DFT results

Calculations on Na3BaSr2P3 (Amm2) with DFT (PBE) yield a volume per atom of 26.8 A^3/atom.